LAK on r²SCAN geometries gives an In atom (bonded to 5 O at 2.05 to 2.22 Å) in low-density a-InGaZnO4 (ρ = 4.75 g/cm³) (pristine structure from quench run 4) (remark: such values missed their lab check, which had only other elements; a learned potential made the glass; the sign means little, as η is near 1) a quadrupole coupling C_Q of ¹¹⁵In of 93 MHz.